Compound & Case & Method & Remark & Result \\
\hline
pristine ($\bar{1}$11) facet of m-ZrO$_2$ & O atom (bonded to C, and to Zr of the surface) of intact adsorbed EtCOOH, 0.75 nm⁻² coverage & HSE06 ΔSCF on r2SCAN+rVV10 geometries & not checked against measurements; at best metastable, as a reacted form is lower; a bond of the surface opens & core-level O 1s binding-energy shift (relative to O bonded to C in gaseous EtCOOH) -1.93 eV \\
a-SiO$_2$ with OH:Si = 1:6 (Si$_{36}$O$_{75}$H$_6$ cell) & reaction Si-O + HBr → Si-Br + H-O of one molecule with one Si-O bond, pre-reaction complex at one 1.64 Å bond chosen for a low-energy transition state, attacked Si bonded to 4 O, leaving O bonded to 2 Si, Si–O–Si angle 125° & r2SCAN+rVV10 & the glass is a bond-switching model & Bader charge of the attacked Si 3.27 e; Bader charge of the leaving O -1.63 e; Bader charge of the molecule's Br -0.15 e; Bader charge of the transferred H 0.17 e \\